Task: estimate the LAK on r2SCAN geometries result for a Zn atom (bonded to 4 O; 2.99 Å from the defect) at an O vacancy holding one H (charge +1; as H on metal; the missing O was bonded to 2 In and 1 Zn; nearest metals In at 1.9 Å, In at 2.0 Å, In at 3.2 Å, Zn at 3.4 Å and In at 3.4 Å) in InGaZnO<sub>4</sub> in a low-density amorphous state at 5.53 g/cm³ (remark: such values missed their lab check; a learned potential made the glass; includes a lasting rearrangement of the glass).
Answer: zinc-67 quadrupolar coupling C_Q -13.4 MHz